Relaxed structures from a DFT study of W on Hf's site next to interstitial H in HfO2 (P21/c)

They can include metastable forms, forms that only their symmetry keeps from distorting, and reference structures, such as a clean host or a free molecule. Many lattices were held, and may come from another functional. Learned potentials proposed many of the starting structures, and made any amorphous part.

A supercell with the defect (1 H, 31 Hf, 64 O and 1 W atoms, net moment 1 μB), relaxed in r2SCAN:
97
Lattice="1.7293 0 -10.4475 9.3624 0 5.2101 -5.1136 -10.3633 0.0068" pbc="T T T"
O -1.342 -8.598 -9.744
Hf 0.404 -2.37 -9.359
Hf -2.487 -10.135 -8.958
O 4.357 -0.844 -8.684
O -0.771 -6.058 -8.631
O 1.046 -9.017 -7.955
O 1.038 -3.839 -7.943
O 1.543 -6.512 -7.724
O 1.552 -1.323 -7.73
O -1.72 -9.455 -7.094
O 3.349 -4.304 -7.028
Hf 5.086 -0.21 -6.765
Hf -0.027 -5.398 -6.742
Hf 5.072 -5.398 -6.738
Hf 2.19 -7.992 -6.31
Hf 2.184 -2.797 -6.309
Hf 7.297 -2.806 -6.314
O -1.21 -6.898 -6.02
O 3.903 -6.9 -6.027
O 3.907 -1.706 -6.037
O 5.739 -9.102 -5.365
O 0.629 -9.111 -5.338
O 0.622 -3.923 -5.331
O 5.728 -3.935 -5.33
O 6.273 -6.465 -5.146
O 1.11 -6.441 -5.113
O 6.222 -1.259 -5.116
O 1.117 -1.24 -5.1
O -2.122 -8.717 -4.463
O 2.938 -8.642 -4.414
O 8.046 -3.461 -4.425
O 2.931 -3.449 -4.412
Hf 4.675 -7.565 -4.16
Hf -0.455 -7.559 -4.14
Hf -0.456 -2.372 -4.134
Hf 4.656 -2.37 -4.134
Hf -3.35 -10.141 -3.658
Hf 1.754 -10.148 -3.696
Hf 1.766 -4.971 -3.701
Hf 6.874 -4.973 -3.709
O -1.632 -6.047 -3.423
O 3.496 -6.047 -3.435
O 3.478 -0.866 -3.405
O 8.592 -0.865 -3.428
O 0.17 -9.037 -2.714
O 5.303 -9.036 -2.738
O 0.189 -3.857 -2.723
O 5.3 -3.851 -2.726
H -2.935 -7.843 -2.581
O 0.682 -6.525 -2.503
O 5.798 -6.524 -2.514
O 0.662 -1.353 -2.505
O 5.796 -1.342 -2.505
O 2.496 -9.499 -1.801
O 2.491 -4.344 -1.799
O 7.612 -4.318 -1.814
O -2.725 -9.689 -1.645
Hf -0.891 -5.389 -1.536
Hf 4.227 -5.407 -1.533
Hf 4.212 -0.236 -1.506
Hf 9.341 -0.213 -1.533
Hf 1.32 -7.994 -1.089
Hf 6.441 -8.001 -1.097
Hf 1.328 -2.818 -1.09
Hf 6.44 -2.812 -1.094
O -2.106 -6.873 -0.801
O 3.047 -6.91 -0.811
O 3.09 -1.809 -0.832
O 8.171 -1.73 -0.824
O -0.254 -9.106 -0.11
O 4.869 -9.1 -0.101
O -0.248 -3.927 -0.11
O 4.875 -3.941 -0.109
O 0.218 -6.439 0.105
O 5.366 -6.45 0.119
O 0.248 -1.261 0.104
O 5.362 -1.255 0.109
O 2.06 -8.629 0.812
O 7.18 -3.451 0.804
O 2.054 -3.448 0.819
Hf -1.323 -7.548 1.082
Hf 3.781 -7.541 1.09
Hf 3.789 -2.385 1.083
Hf 0.891 -10.144 1.526
Hf 0.878 -4.957 1.528
Hf 6.002 -4.959 1.523
O 2.598 -6.037 1.795
O 7.737 -0.848 1.784
O 4.434 -8.998 2.531
O 4.431 -3.837 2.503
O 4.873 -6.468 2.747
O 4.923 -1.327 2.72
O 1.628 -9.501 3.421
O 6.752 -4.301 3.404
Hf 8.476 -0.217 3.69
W 5.616 -7.977 4.061
O 7.291 -1.72 4.405

A supercell with the defect (1 H, 31 Hf, 64 O and 1 W atoms, net moment 1 μB), relaxed in HSE06:
97
Lattice="1.7293 0 -10.4475 9.3624 0 5.2101 -5.1136 -10.3633 0.0068" pbc="T T T"
O -1.336 -8.611 -9.761
Hf 0.4 -2.37 -9.358
Hf -2.485 -10.134 -8.957
O 4.346 -0.857 -8.666
O -0.779 -6.072 -8.619
O 1.054 -9.019 -7.962
O 1.048 -3.841 -7.949
O 1.532 -6.511 -7.717
O 1.542 -1.322 -7.722
O -1.714 -9.442 -7.105
O 3.358 -4.29 -7.045
Hf 5.081 -0.211 -6.765
Hf -0.031 -5.4 -6.742
Hf 5.068 -5.4 -6.74
Hf 2.192 -7.992 -6.31
Hf 2.188 -2.798 -6.309
Hf 7.302 -2.805 -6.314
O -1.218 -6.887 -6.005
O 3.894 -6.885 -6.011
O 3.899 -1.695 -6.022
O 5.747 -9.101 -5.372
O 0.637 -9.109 -5.345
O 0.632 -3.923 -5.337
O 5.739 -3.936 -5.337
O 6.264 -6.472 -5.143
O 1.1 -6.443 -5.106
O 6.213 -1.261 -5.109
O 1.107 -1.243 -5.093
O -2.122 -8.721 -4.467
O 2.946 -8.657 -4.431
O 2.941 -3.465 -4.428
O 8.055 -3.476 -4.44
Hf 4.67 -7.566 -4.161
Hf -0.459 -7.557 -4.139
Hf -0.459 -2.37 -4.134
Hf 4.653 -2.371 -4.135
Hf -3.345 -10.141 -3.657
Hf 1.758 -10.148 -3.695
Hf 1.77 -4.971 -3.701
Hf 6.878 -4.974 -3.71
O -1.635 -6.053 -3.412
O 3.486 -6.063 -3.419
O 3.471 -0.88 -3.393
O 8.584 -0.88 -3.411
O 0.182 -9.039 -2.722
O 5.313 -9.038 -2.744
O 0.2 -3.858 -2.729
O 5.311 -3.854 -2.733
H -2.941 -7.827 -2.574
O 0.671 -6.524 -2.496
O 5.788 -6.524 -2.508
O 0.652 -1.35 -2.497
O 5.787 -1.342 -2.499
O 2.506 -9.485 -1.817
O 2.501 -4.329 -1.815
O 7.62 -4.307 -1.83
O -2.71 -9.671 -1.667
Hf -0.896 -5.389 -1.536
Hf 4.222 -5.407 -1.534
Hf 4.21 -0.237 -1.507
Hf 9.338 -0.214 -1.533
Hf 1.325 -7.995 -1.089
Hf 6.444 -8.001 -1.095
Hf 1.332 -2.819 -1.089
Hf 6.444 -2.813 -1.095
O -2.113 -6.867 -0.794
O 3.038 -6.895 -0.794
O 3.079 -1.791 -0.815
O 8.163 -1.717 -0.808
O -0.243 -9.105 -0.117
O 4.879 -9.099 -0.108
O -0.238 -3.925 -0.116
O 4.886 -3.938 -0.117
O 0.207 -6.441 0.111
O 5.355 -6.45 0.125
O 0.238 -1.262 0.113
O 5.353 -1.258 0.116
O 2.07 -8.643 0.797
O 2.065 -3.465 0.802
O 7.19 -3.465 0.787
Hf -1.329 -7.549 1.078
Hf 3.778 -7.541 1.091
Hf 3.785 -2.384 1.082
Hf 0.894 -10.143 1.527
Hf 0.882 -4.958 1.529
Hf 6.007 -4.958 1.522
O 2.588 -6.053 1.811
O 7.727 -0.862 1.801
O 4.447 -8.997 2.529
O 4.443 -3.838 2.496
O 4.913 -1.324 2.727
O 4.863 -6.47 2.754
O 1.637 -9.486 3.404
O 6.761 -4.288 3.39
Hf 8.472 -0.216 3.691
W 5.616 -7.976 4.062
O 7.282 -1.706 4.422

A supercell with the defect (1 H, 31 Hf, 64 O and 1 W atoms, net moment 1 μB), relaxed in PBEsol:
97
Lattice="1.7293 0 -10.4475 9.3624 0 5.2101 -5.1136 -10.3633 0.0068" pbc="T T T"
O -1.343 -8.598 -9.748
Hf 0.406 -2.365 -9.358
Hf -2.489 -10.13 -8.958
O 4.355 -0.844 -8.681
O -0.773 -6.059 -8.633
O 1.045 -9.016 -7.954
O 1.039 -3.838 -7.941
O 1.542 -6.514 -7.726
O 1.552 -1.324 -7.731
O -1.718 -9.455 -7.095
O 3.351 -4.305 -7.03
Hf 5.088 -0.216 -6.764
Hf -0.024 -5.403 -6.743
Hf 5.074 -5.405 -6.738
Hf 2.187 -7.997 -6.31
Hf 2.182 -2.802 -6.309
Hf 7.295 -2.811 -6.314
O -1.212 -6.898 -6.019
O 3.901 -6.901 -6.025
O 3.905 -1.707 -6.034
O 5.737 -9.099 -5.365
O 0.629 -9.112 -5.336
O 0.623 -3.924 -5.329
O 5.728 -3.938 -5.328
O 6.278 -6.468 -5.152
O 1.11 -6.44 -5.115
O 6.221 -1.258 -5.117
O 1.117 -1.236 -5.1
O -2.118 -8.714 -4.465
O 2.939 -8.641 -4.414
O 8.047 -3.461 -4.425
O 2.932 -3.447 -4.412
Hf 4.678 -7.56 -4.16
Hf -0.451 -7.553 -4.139
Hf -0.452 -2.366 -4.133
Hf 4.657 -2.364 -4.132
Hf -3.351 -10.129 -3.655
Hf 1.752 -10.143 -3.695
Hf 1.764 -4.966 -3.701
Hf 6.871 -4.968 -3.711
O -1.636 -6.05 -3.421
O 3.494 -6.046 -3.434
O 3.475 -0.864 -3.403
O 8.591 -0.865 -3.425
O 0.173 -9.036 -2.712
O 5.304 -9.035 -2.735
O 0.189 -3.856 -2.721
O 5.301 -3.85 -2.724
H -2.936 -7.845 -2.598
O 0.683 -6.525 -2.505
O 5.798 -6.525 -2.517
O 0.663 -1.352 -2.504
O 5.795 -1.343 -2.506
O 2.5 -9.5 -1.801
O 2.494 -4.343 -1.8
O 7.614 -4.319 -1.817
O -2.722 -9.681 -1.646
Hf -0.89 -5.396 -1.535
Hf 4.229 -5.411 -1.533
Hf 4.213 -0.24 -1.505
Hf 9.345 -0.218 -1.531
Hf 1.318 -7.999 -1.09
Hf 6.44 -8.005 -1.098
Hf 1.325 -2.823 -1.09
Hf 6.438 -2.817 -1.095
O -2.111 -6.884 -0.811
O 3.045 -6.909 -0.809
O 3.086 -1.807 -0.829
O 8.169 -1.73 -0.822
O -0.253 -9.107 -0.108
O 4.871 -9.098 -0.098
O -0.248 -3.928 -0.108
O 4.875 -3.94 -0.108
O 0.215 -6.439 0.102
O 5.365 -6.447 0.115
O 0.246 -1.259 0.103
O 5.362 -1.255 0.108
O 2.063 -8.628 0.811
O 7.184 -3.452 0.802
O 2.056 -3.449 0.818
Hf -1.32 -7.545 1.08
Hf 3.784 -7.536 1.091
Hf 3.791 -2.38 1.084
Hf 0.889 -10.139 1.526
Hf 0.876 -4.953 1.528
Hf 6 -4.954 1.522
O 2.597 -6.037 1.797
O 7.736 -0.847 1.786
O 4.43 -8.996 2.539
O 4.431 -3.838 2.505
O 4.878 -6.471 2.744
O 4.923 -1.329 2.718
O 1.628 -9.504 3.421
O 6.754 -4.302 3.404
Hf 8.477 -0.222 3.692
W 5.608 -7.981 4.064
O 7.289 -1.721 4.408

A supercell with the defect (1 H, 31 Hf, 64 O and 1 W atoms, net moment 1 μB), relaxed in RPBE:
97
Lattice="1.7293 0 -10.4475 9.3624 0 5.2101 -5.1136 -10.3633 0.0068" pbc="T T T"
O -1.361 -8.568 -9.715
Hf 0.408 -2.369 -9.359
Hf -2.488 -10.136 -8.96
O -0.75 -6.024 -8.662
O 4.382 -0.811 -8.72
O 1.032 -9.012 -7.944
O 1.023 -3.832 -7.932
O 1.558 -6.516 -7.734
O 1.569 -1.325 -7.74
O -1.735 -9.483 -7.074
O 3.326 -4.337 -6.993
Hf 5.092 -0.212 -6.767
Hf -0.023 -5.397 -6.743
Hf 5.076 -5.399 -6.738
Hf 2.186 -7.992 -6.309
Hf 2.18 -2.795 -6.307
Hf 7.293 -2.807 -6.312
O -1.189 -6.927 -6.053
O 3.924 -6.934 -6.062
O 3.926 -1.735 -6.066
O 5.724 -9.101 -5.358
O 0.617 -9.116 -5.329
O 0.608 -3.926 -5.32
O 5.71 -3.939 -5.318
O 6.291 -6.46 -5.158
O 1.125 -6.435 -5.123
O 6.236 -1.254 -5.124
O 1.133 -1.229 -5.108
O -2.126 -8.706 -4.457
O 2.915 -8.603 -4.377
O 2.907 -3.412 -4.376
O 8.023 -3.427 -4.39
Hf 4.679 -7.562 -4.162
Hf -0.449 -7.559 -4.144
Hf -0.451 -2.37 -4.136
Hf 4.657 -2.367 -4.132
Hf -3.356 -10.131 -3.652
Hf 1.751 -10.147 -3.693
Hf 1.763 -4.97 -3.699
Hf 6.869 -4.972 -3.708
O -1.617 -6.026 -3.452
O 3.52 -6.009 -3.47
O 8.615 -0.829 -3.462
O 3.493 -0.834 -3.428
O 0.153 -9.033 -2.703
O 5.289 -9.031 -2.728
O 0.173 -3.853 -2.714
O 5.285 -3.844 -2.714
H -2.934 -7.88 -2.594
O 0.697 -6.529 -2.514
O 5.812 -6.527 -2.525
O 0.676 -1.358 -2.515
O 5.81 -1.343 -2.513
O 2.474 -9.535 -1.764
O 2.467 -4.382 -1.763
O 7.589 -4.351 -1.78
O -2.753 -9.72 -1.601
Hf -0.887 -5.392 -1.536
Hf 4.231 -5.407 -1.533
Hf 4.213 -0.234 -1.505
Hf 9.346 -0.211 -1.533
Hf 1.316 -7.993 -1.089
Hf 6.438 -8.003 -1.1
Hf 1.325 -2.817 -1.09
Hf 6.436 -2.811 -1.093
O 3.115 -1.846 -0.868
O 8.195 -1.765 -0.859
O -2.091 -6.901 -0.827
O 3.071 -6.946 -0.846
O -0.27 -9.108 -0.1
O 4.855 -9.101 -0.089
O -0.263 -3.931 -0.1
O 4.861 -3.947 -0.098
O 0.234 -6.435 0.095
O 5.383 -6.448 0.109
O 0.26 -1.257 0.093
O 5.378 -1.25 0.1
O 2.036 -8.591 0.848
O 7.159 -3.418 0.839
O 2.03 -3.409 0.853
Hf -1.318 -7.546 1.082
Hf 3.784 -7.539 1.088
Hf 3.794 -2.386 1.082
Hf 0.887 -10.142 1.527
Hf 0.875 -4.955 1.529
Hf 5.999 -4.961 1.525
O 7.761 -0.81 1.748
O 2.623 -5.997 1.759
O 4.412 -8.994 2.542
O 4.415 -3.836 2.515
O 4.887 -6.476 2.737
O 4.939 -1.333 2.71
O 6.731 -4.335 3.437
O 1.604 -9.538 3.457
Hf 8.478 -0.219 3.689
W 5.61 -7.984 4.062
O 7.312 -1.756 4.371
